Calculated properties

Crystal & System & Functional & Remark & Arrhenius activation energy for reaction from the adsorbed state (250 °C) [eV] & log10[k(250 °C)/s⁻¹] for the adsorbed precursor state reacting & log10 of the reverse rate constant in s⁻¹ at 250 °C & log10 of the one-way (forward) rate per site in s⁻¹ at 250 °C, with no reverse reaction \\
\hline
clean (110) facet of W & reaction Hf(NMe2)4 → Hf(NMe2)3* + NMe2* (Hf(NMe2)4 = tetrakis(dimethylamido)hafnium) at a full inhibitor layer of trichloro(propyl)silane (bound by Si(nPr)Cl3 → SiC3H7* + 3 Cl*; 1.3 per nm²), lateral cell area 1.48 nm², under 10 Pa of gas & transition-state theory on optB88-vdW//r²SCAN+rVV10 & not checked against measurements; from a constrained structure, not a true saddle; the inhibitors move aside, over an unknown barrier; with estimated vibrations & 0.25 & 10.4 & 4.6 & 4.1 \\